Calculated properties

Compound	Symmetry	Case	Functional	Density of states within about 0.2 eV of the Fermi level [states/eV per atom]
PbZnTe2	P3m1	on the lattice of HgZnTe2	LDA	0.116